r2SCAN meta-GGA predicts that monoclinic CdK2S4Sn [No. 5] has an energy of formation of -1.04 eV per atom.
RPA@r2SCAN predicts that rhombohedral NZr2 [No. 166] has an energy of formation of -1.24 eV per atom.
PET-OMat-S (machine-learned potential) gives monoclinic Cd4S3Se [No. 8] an energy of formation of -0.64 eV per atom.
MS-PBEl predicts that Ge5Si3C6 [Cm] (remark: doubtful: it includes the strain energy of another functional's geometry) has an energy of formation of 0.45 eV per atom.